| Compound | Space group | Case | Functional | Remark | Highest phonon wavenumber at q = 0 (without LO–TO splitting) [cm⁻¹] |
|---|---|---|---|---|---|
| LuBi2O4Cl | P4/mmm | on the lattice of SmBi2O4Cl | r2SCAN | without LO-TO splitting | 541 |